Calculations on AsOBr (P4/nmm, tetragonal) with rev-vdW-DF2 yield a direction-averaged hole mass mh (harmonic mean) of 0.650 m₀.

Calculations on Cu3VSe3Te (R3m, rhombohedral) with MS-B86bl yield a direction-averaged hole mass mh (harmonic mean) of 0.514 m₀.

Calculations on AlGaB2Sb3As (Pm) with DFT-r2SCAN (remark: doubtful: the gap is so narrow that the bands may be inverted) yield a direction-averaged hole mass mh (harmonic mean) of 0.186 m₀.

With DFT-PBEsol, we obtain for Sr6Se3TeS2 (C2/m) a direction-averaged hole mass mh (harmonic mean) of 0.461 m₀, a GH of 28.98 GPa, an aggregate Young's modulus Y (VRH) of 71.64 GPa, a νH of 0.236 and a longitudinal sound velocity vl (polycrystalline) of 4.346 km/s.

With r2SCAN+rVV10, we obtain for Na2AuCoO4 (Cm) a direction-averaged hole mass mh (harmonic mean) of 4.326 m₀ and a max. atomic spin moment ms of 1.618 μ_B.

With DFT (LDA), we obtain for NaN3 (I4/mcm) a direction-averaged hole mass mh (harmonic mean) of 1.507 m₀.

Calculations on ordered AlTeCl0.5Br0.5 (Cm, monoclinic) with TASK yield a direction-averaged hole mass mh (harmonic mean) of 0.530 m₀.

With DFT-r2SCAN, we obtain for Y2Pd2O5 (P4_2/m, tetragonal) a direction-averaged hole mass mh (harmonic mean) of 2.884 m₀ and a highest Γ-point phonon frequency of the simulation cell of 618.9 1/cm.